First-principles data

- (10-11) A-La2O3 surface, 8.9 Å film: HSE06 electron affinity 0.82 eV; vs expt.: La2O3 (P-3m1): electron affinity 1.9 eV